The reaction Ga(C2H5)3(g) + H* → Ga(C2H5)2* + C2H6(g) (exchange with a surface group; the molecule's C atom bonds to the surface group's H atom, and the rest of the molecule stays on the surface) at a surface N adatom on H-terminated AlN(0001)-(2×2) with N adatoms (1.00 nm² cell) was studied in ωB97M-V//r2SCAN+rVV10 (remark: not checked against measurements), where its adsorption energy before reaction (negative if bound) equals -1.23 eV, its reaction energy (from the separated reactants to the separated products) equals -1.31 eV, its reaction energy (from the separated reactants to the adsorbed products, before desorption) equals -1.75 eV and its desorption energy of the gaseous product equals 0.44 eV.

Within r2SCAN+rVV10, the reaction GeCl2(g) + Cl* → GeCl3* (insertion in a surface bond) at a surface Sn atom next to Ge on Cl-covered Ge(001)-2×1 (2.56 nm² cell) is found to have a zero-point correction to the activation barrier (from the adsorbed state) of 0.00 eV, a zero-point correction to the transition-state energy (relative to the separated reactants) of 0.02 eV, a zero-point correction to the adsorption energy before reaction of 0.02 eV and a zero-point correction to the reaction energy (from the separated reactants to the product) of 0.04 eV.

A C atom (bonded to 2 C and N) of intact adsorbed aniline on clean a-Al2O3 slab (coverage 0.90 per nm²) was studied in r2SCAN ΔSCF on r2SCAN+rVV10 geometries (remark: not checked against measurements; one small patch, and a learned potential made the glass), where its core-level C 1s binding-energy shift (relative to C bonded to N and 2 C in gaseous aniline) equals 0.81 eV, its initial-state part of the C 1s shift (relative to C bonded to N and 2 C in gaseous aniline) equals 1.70 eV and its final-state (screening) part of the C 1s shift (relative to C bonded to N and 2 C in gaseous aniline) equals -0.89 eV.

O3* → O2* + O* on Ru(0001) precovered with 5.9 Cl/nm² (1.02 nm² cell) was studied in rev-vdW-DF2 (remark: this method missed its lab check on clean surfaces' barriers; no saddle, as the path falls straight to the products; the top lies below the separated reactants or products), where its energy of the proposed path's top above the separately adsorbed products equals 2.76 eV and its energy of the proposed path's top relative to the gas-phase reactant equals -2.91 eV.

Within r2SCAN+rVV10, the etch step *Ga + *NH + HF(g) + HF(g) → *Ga-F + *NH-H + HF(g) (HF splitting its H-F bond over Ga and NH, with a second HF as the proton's relay) on GaN(10-10) surface passivated with one fluorine atom on every top-layer gallium and one hydrogen atom on every top-layer nitrogen (0.99 nm² cell) (remark: the saddle covers only a later part of the step) is found to have a Ga-F distance at the transition state (a bond that the reaction forms) of 1.95 Å, a F-H distance at the transition state (a bond that the reaction forms) of 1.16 Å, a N-H distance at the transition state (a bond that the reaction forms) of 1.24 Å, a F-H distance at the transition state (a bond that the reaction breaks, shorter of two) of 1.13 Å, a F-H distance at the transition state (a bond that the reaction breaks, longer of two) of 1.22 Å and a lower bound on the transition state's imaginary frequency of 775 cm-1.

Re on Al's site in luzonite Ga3AlAs4 (P-43m) (an ordered alloy) was studied in r²SCAN, where its Bader charge of the Re atom (defect charge +2) equals 0.57 e, its Bader charge of the Re atom (defect charge +1) equals 0.50 e, its Bader charge of the Re atom (defect charge 0) equals 0.41 e and its Bader charge of the Re atom (defect charge -1) equals 0.32 e.

An ordered monolayer of the phosphonic acid C2H7O3P (R-PO(OH)2 → RPO3H* + ½ H2, R = ethyl) on (111) face of bare silver (3.47 molecules per nm², 1 per cell) was studied in rev-vdW-DF2 (remark: not checked against measurements), where its reaction energy per molecule (from the uncoated surface and the gas, negative if favourable) equals -1.18 eV, its reaction energy per area (from the uncoated surface and the gas, negative if favourable) equals -4.1 eV/nm² and its work function of the uncoated surface equals 4.80 eV.

the gas-phase addition Ta((CH3)3CN)(N(CH3)2)3 + Si2H6 → Ta(SiH3NC(CH3)3)(N(CH3)2)3(SiH3) was studied in r2SCAN-D4//ωB97X-D3(BJ) (remark: not checked against measurements), where its reaction enthalpy at 298 K equals -17.3 kJ/mol.

Within r2SCAN+rVV10, the band of the O-H stretch of OH bonded to Ga and In (mixed with the O-H stretch of OH bonded to two Zn; one mode per cell) at the reacting site after the step O-H* + O-SiH3* → (O)2SiH2* + H2 (earlier: SiH3(NiPr2) binds at O-H and loses NiPr2 as HNiPr2) on amorphous InGaZnO4 with 6.9 OH/nm² (1.2 nm² cell) (remark: one small patch, and a learned potential made the glass; the product may have lower forms) is found to have a mean length of the stretching bonds of 0.965 Å, a Cartesian force constant between the bond's two atoms (along the bond) of 48.8 eV/Å² and a share of the named motion in the band of 80 %.

Within r2SCAN on r2SCAN+rVV10 geometries, one Ar atom in amorphous-phase La2Si2O7 (at one cell's lowest site, centred 1.57 Å from the nearest atom of the undisturbed glass, closest contact Ar to O 3.03 Å) (remark: not checked against measurements; a learned potential made the glass; bonds of the glass change) is found to have a solution energy (from the free gas, negative if bound) of 0.83 eV.

zinc blende ZnO with Hf on 4.17% of the cation sites and compensating vacancies on 4.17% of the cation sites (stress-free, one quasi-random Zn44Hf2O48 cell) was studied in HSE06 on r2SCAN+rVV10 geometries (remark: not checked against measurements), where its energy relative to the wurtzite phase equals 8.9 meV per formula unit.

Within ωB97X-D3(BJ), the gas-phase insertion reaction of SiCl2 with VOCl3 giving VO(SiCl3)Cl2 (remark: a species has a lower, rearranged form) is found to have a Hirshfeld charge on the V in the product of 0.37 e and a Hirshfeld charge on the Si in the product of 0.26 e.

Within RPBE//r2SCAN+rVV10, the reaction InMe2* → InMe* + Me* (further dissociation; following InMe3 → InMe2* + Me*; the grafted In is bonded to two O of the surface) on bare monoclinic-phase HfO2(-111) (1.31 nm² cell) (remark: not checked against measurements) is found to have an activation barrier of 1.37 eV and a reverse barrier of 0.03 eV.

A Bi–Cl defect pair (Bi_Si–Cl_i) in diamond cubic Si (No. 227) (in its lowest form at each charge) was studied in r²SCAN, where its relaxation volume (charge 0) equals 33.2 Å³, its slope of the formation energy with tensile biaxial strain in the (001) plane (charge 0, minimum over orientations) equals -266 meV/%, its slope of the formation energy with tensile biaxial strain in the (001) plane (charge 0, maximum over orientations) equals -233 meV/%, its slope of the formation energy with tensile strain under uniaxial stress along [110] (charge 0, minimum over orientations) equals -174 meV/% and its slope of the formation energy with tensile strain under uniaxial stress along [110] (charge 0, maximum over orientations) equals -66 meV/%.

Within r2SCAN+rVV10, the reaction Nb-O + H2 → Nb-H + H-O of one molecule with one Nb-O bond in amorphous-phase Nb2O5 (at one 1.88 Å bond picked for a low transition state and for a low product, with the attacked Nb bonded to 5 O, and the leaving O to 2 Nb at an angle of 99° to the bond) (remark: a learned potential made the glass; other bonds change too; reducing the cations instead may be far more favourable; the attacked bond doesn't fully break) is found to have a zero-point correction to the reaction energy (from the free gas and the empty glass) of 0.23 eV.

The reaction O-H* + O-B(OH)2* → (O)2B(OH)* + H2O (condensation; following O-H* + BCl3 → O-BCl2* + HCl and then O-BCl2* + H2O → O-BCl(OH)* + HCl and then O-BCl(OH)* + H2O → O-B(OH)2* + HCl; the grafted B is bonded to one O of the surface) on amorphous SiO2 with 4.1 OH per nm² (1.45 nm² cell) was studied in transition-state theory on HSE06-D3(BJ)//r2SCAN+rVV10 (remark: not checked against measurements; one patch of a glass that a learned potential made), where its log10 of the rate constant of crossing the barrier in s⁻¹ (100 °C) equals 3.7, its log10 of the rate constant of crossing the barrier in s⁻¹ (200 °C) equals 5.5, its log10 of the rate constant of crossing the barrier in s⁻¹ (300 °C) equals 6.6 and its log10 of the rate constant of crossing the barrier in s⁻¹ (400 °C) equals 7.4.

Within harmonic transition-state theory on r2SCAN+rVV10//rev-vdW-DF2, Cu(cyclo-CCHCHCHCH)* → Cu* + cyclo-CCHCHCHCH* on Cu(111) (remark: the same calculation in rev-vdW-DF2 missed its lab check on barriers) is found to have a log10 of the backward rate constant in s⁻¹ (300 °C, per site at unit coverages) of 12.2.

the dissociation of adsorbed ZrI into adsorbed Zr and I on the Al-terminated (110) surface of D0₂₃-type ZrAl3 was studied in RPBE//rev-vdW-DF2 (remark: this method puts whole depositions too far uphill), where its reaction energy (each species adsorbed separately) equals 0.69 eV.

An In atom (bonded to 5 O; 3.89 Å from the defect) at an O vacancy holding one H (charge -1; as H on metal; the missing O was bonded to 1 Ga and 2 Zn; nearest metals Ga at 1.6 Å, Zn at 1.7 Å, Zn at 2.3 Å, Zn at 3.1 Å and Zn at 3.2 Å) in amorphous In-Ga-Zn oxide (In:Ga:Zn = 1:1:4) was studied in HSE06 on r2SCAN geometries (remark: such values missed their lab check, which had only other elements; a learned potential made the glass; metals trap two of the electrons, and in HSE06 such forms are almost never as stable as charge +1), where its quadrupole coupling C_Q of ¹¹⁵In equals 219 MHz.

a single In adatom at a close-packed step of Nb(110) was studied in r2SCAN+rVV10 (remark: this method missed its lab check on barriers; the slab's magnetism may be an artefact), where its hopping barrier along the step's foot equals 0.282 eV.

Within rev-vdW-DF2, SiHCl3* → SiCl3* + H* on F-precovered, Si-terminated NbSi2(10-12) (16.3 F/nm²) (1.53 nm² cell) (remark: this method missed its lab check on clean surfaces' barriers; the surface itself rearranges; the layer has a lower arrangement that the search missed; the barrier may be too high, as the path starts above the reactants' lowest state; the layer rearranges into a higher form than its reference, and a lower one may exist; may include a further rebuilding of the surface) is found to have an activation barrier from the adsorbed reactant of 3.43 eV.

A C–Ge defect pair (C_Si–Ge_Si) in beta-Si3N4 (charge -1, spin 1/2, about C1 symmetry, nucleus: Ge with 4 N at 1.81 to 1.88 Å, part of the defect, 3.02 Å from the atom with the most spin) was studied in DD-PBE0 on HSE06 geometries (remark: the isotropic part lacks core polarization), where its isotropic ⁷³Ge hyperfine coupling a equals -76.4 MHz and its axial ⁷³Ge hyperfine coupling b (A∥ = a + 2b) equals -2.47 MHz.

Within PBEsol ΔSCF on HSE06 geometries, a Si atom (bonded to 3 O at 1.63 to 1.64 Å and 1 N at 1.72 Å; bonded to the added O; 2.7 Å into the amorphous Si4O5N2 from the interface) at an N dangling bond (backed by two Si) with O in place of the N (charge 0; 3.6 Å into the amorphous Si4O5N2 from the interface) in a stack of Si4O5N2-on-silicon system with (001) substrate orientation (remark: atoms' shifts narrowly missed their lab check; one small model of the interface; the frozen core made Si's shifts 12% too large in test molecules; includes this model's interface dipole) is found to have a core-level Si 2p binding-energy shift (relative to the mean line inside the Si without the defect) of 3.12 eV, an initial-state part of the Si 2p shift (relative to the mean line inside the Si without the defect) of 1.33 eV and a final-state (screening) part of the Si 2p shift (relative to the mean line inside the Si without the defect) of 1.79 eV.

antipolar orthorhombic (Pbca) ZrO2 with La on 9.38% of the cation sites and V on 9.38% of the cation sites (stress-free, one quasi-random Zr26La3V3O64 cell) was studied in DFT-LDA (remark: not checked against measurements; the polar phase is strongly distorted), where its energy relative to the polar Pca21 phase equals 21.0 meV per formula unit.